Calculated properties

monoclinic Zr$_3$Ta$_2$Ti$_3$Si$_8$ (space group Pm), neutral Zr monovacancy (site 1 of 3), 32-site supercell, all Δμ = 0 relative to the elemental phases by GGA-PBEsol → formation energy 3.56 eV
Hf2TiInN (space group P4/mmm), neutral Ti-on-In antisite, 30-atom cell, from the pure elements by HSE (remark: doubtful: it includes the strain energy of another functional's geometry) → formation energy -0.18 eV
orthorhombic Nb$_7$Mo$_5$ (space group Cmmm), neutral Mo monovacancy (next to 4 Mo and 4 Nb), 24-atom host supercell, Mo-rich regime by HSE (remark: doubtful: it includes the strain energy of another functional's geometry) → formation energy 4.06 eV
monoclinic Sc$_4$InBiO (space group P2$_1$/m), neutral Sc monovacancy (site 3 of 3), 28-site supercell, all Δμ = 0 relative to the elemental phases by MACE-MPA-0 (machine-learned potential) → formation energy 1.03 eV
tetragonal RhPt$_2$ (space group I4/mmm), neutral Rh monovacancy, 27-atom host supercell, Pt-rich regime by HSE (remark: doubtful: it includes the strain energy of another functional's geometry) → formation energy 0.50 eV
trigonal VMoP$_2$ (space group P-3m1), neutral P antisite on the Mo site, 36-site supercell, all Δμ = 0 relative to the elemental phases by GGA-PBEsol → formation energy 3.65 eV
trigonal WMo$_2$VSe$_8$ (space group P3m1), neutral W interstitial, 36-site supercell, all Δμ = 0 relative to the elemental phases by r²SCAN+rVV10 → formation energy 2.63 eV
monoclinic Ca$_2$HfZrSb$_4$ (space group P2/m), neutral Zr antisite on the Hf site, 32-site supercell, all Δμ = 0 relative to the elemental phases by AM05 (remark: doubtful: it includes the strain energy of another functional's geometry) → formation energy -0.34 eV
tetragonal MoPt$_6$Pd (space group P4/mmm), neutral Pd antisite on the Mo site, 32-site supercell, all Δμ = 0 relative to the elemental phases by HSE (remark: doubtful: it includes the strain energy of another functional's geometry) → formation energy 1.09 eV
In2GaAlN4 (space group P-42m), neutral Al-on-Ga antisite, 32-atom cell, from the pure elements by LDA (remark: doubtful: it includes the strain energy of another functional's geometry) → formation energy -1.76 eV
hexagonal ScZnIn (space group P6$_3$mc), neutral Sc monovacancy, 36-site supercell, all Δμ = 0 relative to the elemental phases by vdW-DF2 (remark: doubtful: it includes the strain energy of another functional's geometry) → formation energy 1.48 eV
triclinic ZnAl$_2$Se$_3$Te (space group P1), neutral Te monovacancy, 35-site supercell, all Δμ = 0 relative to the elemental phases by r²SCAN → formation energy 2.93 eV
BaCu3S3 (space group R-3), neutral S-on-Cu antisite, 28-atom cell, from the pure elements by PET-OMAD-S (machine-learned potential) → formation energy 1.64 eV
willemite-type Zn$_2$GeO$_4$, neutral O monovacancy (site 2 of 4), 42-site supercell, all Δμ = 0 relative to the elemental phases by LDA (remark: doubtful: it includes the strain energy of another functional's geometry) → formation energy 4.44 eV
hexagonal YRh$_2$Sn (space group P6$_3$/mmc), neutral Sn monovacancy, 32-site supercell, all Δμ = 0 relative to the elemental phases by r²SCAN+SOC (remark: doubtful: it includes the strain energy of another functional's geometry) → formation energy 3.62 eV
Ta2CoAl3 (space group R-3m), neutral Co vacancy, 24-atom cell, from the pure elements by GGA-PBEsol → formation energy 2.18 eV
CaIr2Ge2 (space group I4/mmm), neutral Ar interstitial, 25-atom cell, from the pure elements by AM05 (remark: doubtful: it includes the strain energy of another functional's geometry) → formation energy 6.66 eV
orthorhombic Ga$_6$Al$_2$As$_7$Sb (space group Pmm2), neutral Ga monovacancy (site 3 of 3), 32-site supercell, all Δμ = 0 relative to the elemental phases by PET-OMat-S (machine-learned potential) → formation energy 2.65 eV
monoclinic SnGeO$_4$ (space group C2/m), neutral O monovacancy (next to 1 Ge and 2 Sn), 36-site supercell, all Δμ = 0 relative to the elemental phases by HSE → formation energy 4.34 eV
tetragonal Mg$_2$PdBi (space group P4/mmm), neutral Pd monovacancy, 32-site supercell, all Δμ = 0 relative to the elemental phases by PET-MAD-S 1.6 (machine-learned potential) → formation energy 1.61 eV
orthorhombic In$_3$AlP$_2$Sb$_2$ (space group Fmm2), neutral Al interstitial, 32-site supercell, all Δμ = 0 relative to the elemental phases by MS1 (remark: doubtful: it includes the strain energy of another functional's geometry) → formation energy 2.10 eV
tetragonal Ba$_2$Rh$_3$PdSb$_4$ (space group P-4m2), neutral Sb antisite on the Rh site (5-fold site), 30-site supercell, all Δμ = 0 relative to the elemental phases by r²SCAN → formation energy 1.12 eV
triclinic In$_4$Ga$_3$Te$_6$Se (space group P-1), neutral Te antisite on the Ga site (site 1 of 2), 28-site supercell, all Δμ = 0 relative to the elemental phases by HSE (remark: doubtful: it includes the strain energy of another functional's geometry) → formation energy 0.94 eV
cubic NbMnRuIr (space group F-43m), neutral Ir antisite on the Mn site, 32-site supercell, all Δμ = 0 relative to the elemental phases by MACE-MPA-0 (machine-learned potential) → formation energy 1.12 eV